According to DFT-r2SCAN, Mn2TlP2 (I4/mmm) has a density of 6.03 g/cm3, an energy above the convex hull of competing phases of 89 meV/atom, a cohesive energy (E_coh) of 3.42 eV atom⁻¹ and a DOS(EF) of 0.33 per eV per atom. According to r²SCAN+rVV10, tantalum oxide trifluoride (I4/m, tetragonal) has a computed E_gap of 3.48 eV. According to r²SCAN+U, V₇O₁₂ (P-1, triclinic) has an E_form of -2.49 eV atom⁻¹. At the DFT-r2SCAN level, Ni₁₁Be₇P₂ (C2/m, monoclinic) shows a density of 6.88 g/cm3, an energy above the convex hull of competing phases of 93 meV/atom, a cohesive energy (E_coh) of 4.62 eV atom⁻¹ and a DOS(EF) of 0.43 per eV per atom. At the DFT-HSE06 level, CsMgTaO₄ (I-4, tetragonal) shows a computed E_gap of 5.70 eV. According to DFT-r2SCAN, Tl₆GeO₄(AsO₄) (P3, trigonal) has a magnetization M of 0.00 μB per atom. According to r²SCAN+rVV10, Pd₂Se₃S (P2₁, monoclinic) has an E_form of -0.31 eV atom⁻¹. According to DFT-r2SCAN, LaIr₃PtBe₄ (Imm2, orthorhombic) (NM calculation) has an atomic volume of 14.0 Å³ per atom.